First-principles data

monoclinic Ba2Pt2Au in C2/c, #15 | r2SCAN | mean imaginary part of the interband dielectric function from 800 to 2500 nm: 20
orthorhombic TiNbAs in Pnma, #62 | r2SCAN | mean imaginary part of the interband dielectric function from 800 to 2500 nm: 37
orthorhombic BaPdSi2 in Pmmn, #59 | r2SCAN | mean imaginary part of the interband dielectric function from 800 to 2500 nm: 11
Sc2Ir5B2P in P4/mbm | r2SCAN | mean imaginary part of the interband dielectric function from 800 to 2500 nm: 22
hexagonal Sc3Rh2IrSn3 in P-62m, #189 | r2SCAN | mean imaginary part of the interband dielectric function from 800 to 2500 nm: 17
tetragonal CaLaRh2N2 in P-4m2, #115 | r2SCAN | mean imaginary part of the interband dielectric function from 800 to 2500 nm: 18
Ba2Ca3Si7 in P-62m | r2SCAN | mean imaginary part of the interband dielectric function from 800 to 2500 nm: 15
trigonal RbScAu2Sb2 in P-3m1, #164 | r2SCAN+rVV10 | mean imaginary part of the interband dielectric function from 800 to 2500 nm: 8.0
orthorhombic Y2Cu2Si3 in Cmcm, #63 | r2SCAN | mean imaginary part of the interband dielectric function from 800 to 2500 nm: 24
tetragonal Hf2Ni3Zn in P4mm, #99 | r2SCAN | mean imaginary part of the interband dielectric function from 800 to 2500 nm: 17
orthorhombic Ba4Pd3Ag in Pmm2, #25 | r2SCAN | mean imaginary part of the interband dielectric function from 800 to 2500 nm: 16
orthorhombic CoPt3 in Pmm2, #25 | r2SCAN | mean imaginary part of the interband dielectric function from 800 to 2500 nm: 61
monoclinic AgSe2 in C2/m, #12 | r2SCAN+rVV10 | mean imaginary part of the interband dielectric function from 800 to 2500 nm: 15
orthorhombic Mg3IrAg2 in Cmmm, #65 | r2SCAN | mean imaginary part of the interband dielectric function from 800 to 2500 nm: 42
monoclinic La2PdSi in P2_1/m, #11 | r2SCAN | mean imaginary part of the interband dielectric function from 800 to 2500 nm: 30
monoclinic La6SiSe3S2 in C2/m, #12 | r2SCAN+rVV10 | mean imaginary part of the interband dielectric function from 800 to 2500 nm: 9.2
Y2Rh2Cu in Immm | r2SCAN | mean imaginary part of the interband dielectric function from 800 to 2500 nm: 29
hexagonal Ti10Ge3As3 in P-62m, #189 | r2SCAN | mean imaginary part of the interband dielectric function from 800 to 2500 nm: 36
rhombohedral Sc8CP3Te4 in R-3m, #166 | r2SCAN | mean imaginary part of the interband dielectric function from 800 to 2500 nm: 5.0
tetragonal ZrRh2Ag in P4/mmm, #123 | r2SCAN | mean imaginary part of the interband dielectric function from 800 to 2500 nm: 21
CaPd3 in I4/mmm | r2SCAN | mean imaginary part of the interband dielectric function from 800 to 2500 nm: 25
monoclinic La6SnP2Se3 in C2/m, #12 | r2SCAN+rVV10 | mean imaginary part of the interband dielectric function from 800 to 2500 nm: 5.8
Rb2Au2Pb in C2/c | r2SCAN | mean imaginary part of the interband dielectric function from 800 to 2500 nm: 22
tetragonal La2Ni3CuP4 in P-4m2, #115 | r2SCAN | mean imaginary part of the interband dielectric function from 800 to 2500 nm: 29